First-principles data

According to DFT-PBEsol, the band of the O-H stretch of OH bonded to Si (3 modes per cell) at the reacting site before the step O-H* + SiMe3Cl → O-SiMe2Cl* + CH4 on low-cristobalite SiO2(101) (single-silanol coverage: 4.9 nm⁻²) (1.6 nm² cell) (remark: such values missed their lab check in r2SCAN+rVV10) has an intensity-weighted average harmonic wavenumber of 3588 cm-1.
At the DFT-PBEsol level, the band of the N-H stretch of hydrogen-bonded NH2 bonded to two Si (the lower in wavenumber of 2 such; one mode per cell) at the reacting site before the step N-MoF5* + NH3 → N-MoF4(NH2)* + HF (earlier: MoF6 binds at N-H and loses F as HF; one surface proton had also moved) on β-phase Si3N4 (0001) surface with areal densities of 6.0 NH2/nm² and 6.0 NH/nm² (1.5 nm² cell) (remark: such values missed their lab check in r2SCAN+rVV10) shows a harmonic frequency ω of 2591 cm-1.
According to r2SCAN+rVV10, a gain peak (mostly the Ge-H stretch of GeH bonded to three Si) in the infrared difference spectrum (after less before, reacting groups only, field normal to the surface, 20 cm-1 line width) of the step GeH4(g) → GeH3* + H* (at neighbouring atoms of two dimers in one row (bare Ge and bare Ge)) on pristine Si(001)(2×1) (2.4 nm² cell) (remark: the product may have lower forms) has a harmonic frequency ω of 2054 cm-1.
According to DFT-r2SCAN, Y_{Hf}-Si_{Hf} in monoclinic HfO2 (charge -1, C1 symmetry, local vibrational mode: the 2nd highest of 3, mainly a stretch of O-Si) (remark: its lab check passed, but had no case like this; the structure may be metastable in r2SCAN) has a harmonic frequency ω of 908 cm-1, a harmonic LVM frequency ω with ³⁰Si instead of ²⁸Si as the defect Si atom of 901 cm-1 and an ω_harm (¹⁶O→¹⁸O, one O at 1.64 Å from defect Si) of 881 cm-1.